DFT results

hafnon (HfSiO4), Ti substitutional on Hf next to a La substitutional on Hf, in its lowest form at each charge / DFT (r2SCAN) (remark: the supercell may bias an open shell's anisotropy; not checked against measurements) / lowest principal value of the elastic dipole (positive if it expands the crystal) (charge 0) 14.2 eV / middle principal value of the elastic dipole (positive if it expands the crystal) (charge 0) 18.3 eV / highest principal value of the elastic dipole (positive if it expands the crystal) (charge 0) 22.0 eV
AlN, N self-interstitial next to an Y substitutional on Al, in its lowest form at each charge / DD-r2SCAN (remark: not checked against measurements) / lowest principal value of the elastic dipole (positive if it expands the crystal) (charge +1, Fermi level at the valence band top) 26.3 eV / middle principal value of the elastic dipole (positive if it expands the crystal) (charge +1, Fermi level at the valence band top) 29.1 eV / highest principal value of the elastic dipole (positive if it expands the crystal) (charge +1, Fermi level at the valence band top) 39.6 eV